r2SCAN+rVV10 gives Cs2NiSiTe4 (C2/c) a calculated band gap of 1.01 eV.